At the GGA-PBEsol level, GeBiF5 (space group C2/c) shows a formation enthalpy of -2.2 eV atom⁻¹.

According to LAK, orthorhombic InSi (space group #63) has a DOS within ~0.2 eV of E_F of 0.394 states/eV per atom.

According to r²SCAN, tetragonal Ag₂Ba₂SeTeF₂ (space group #99) has an electron effective mass m* of 0.32 m_e.

According to GGA-PBEsol, cotunnite-type PbBr₂ (space group #62) (at 4 GPa) has a Debye temperature derived from elastic moduli of 155.5 K.

According to rMS-RPBEl, rhombohedral Cd₂Pb₃S₅ (space group #166) (remark: doubtful: it includes the strain energy of another functional's geometry) has a formation enthalpy of -0.4 eV atom⁻¹.

At the r²SCAN level, tetragonal Zn₃MgO₄ (space group #121) (+1% uniaxial strain along [100], other dimensions held) shows a mean nearest-neighbour (NN) spacing of 1.973 angstrom, a minimum distance from Mg to its nearest neighbors of 1.967 angstrom and a longest Mg–X distance (X = first-shell neighbor) of 1.967 angstrom.

According to HISS, triclinic Cu₂BeMgF₈ (space group #2) has a longitudinal sound velocity v_l (polycrystalline) of 5.769 km/s, a transverse acoustic velocity v_T in polycrystalline form of 3.238 km/s and a Debye temperature derived from elastic moduli of 493.3 K.

At the WC level, V2Ag3 (space group I4/mmm) shows a computed bandgap energy of 0.0 eV.

According to PET-OMAD-S (machine-learned potential), tetragonal IrRh₂V (space group #123) has a V/N of 13 Å³/atom.

According to PBEsol+DMFT, rhombohedral NiPdO₂ (space group #166) (+0.5% biaxial strain in the (0001) plane) has a computed bandgap energy of 0.0 eV.

At the HSE06 level, orthorhombic Al₄Cu₂AgIr (space group #35) (on the lattice of IrCoCu2Al4) shows a computed bandgap energy of 0.0 eV.

At the MACE-MPA-0 (machine-learned potential) level, tetragonal AlCuPt₂ (space group #123) shows a softest optical mode frequency at q = 0 (negative if unstable) of 99.94 cm-1.

At the GGA-PBEsol level, rhombohedral YCaTeSe (space group #160) shows a (ρλ)_avg over directions of 20.28 10⁻¹⁶ Ω m², an in-plane ρ_0 × λ (⊥ c) of 17.43 10⁻¹⁶ Ω m², a ρλ along the c-axis of 30.13 10⁻¹⁶ Ω m², a ν (Hill average) of 0.252, a longitudinal sound velocity v_l (polycrystalline) of 4.503 km/s and a transverse acoustic velocity v_T in polycrystalline form of 2.592 km/s.

At the GGA-PBEsol level, Fe4HfSi3 (space group P4/mmm) (-1% biaxial strain in the (001) plane) (remark: without LO-TO splitting) shows an ω_max(Γ) of 438 cm-1.

According to r²SCAN+rVV10, orthorhombic GaNi₂Y₂ (space group #71) (+1.5% biaxial strain in the (001) plane) has a DOS within ~0.2 eV of E_F of 0.615 states/eV per atom, an E_strained − E_unstrained of 4.035 meV per atom and an average in-plane normal stress (+ tensile, − compressive) of 2.312 GPa.

According to r²SCAN, orthorhombic ZnPb₂SSe₂ (space group #44) has a softest optical mode frequency at q = 0 (negative if unstable) of 34.79 cm-1, a one-third of the trace of the high-frequency dielectric tensor of 9.033 and a long-wavelength refractive index n_∞ averaged over polarisation directions of 3.005.